| Formula | Space group | Theory | N NQCC (absolute value) [MHz] | Highest N NQR frequency [MHz] |
|---|---|---|---|---|
| C7H9NO | P21/c | r2SCAN+rVV10 | 3.63 | 3.04 |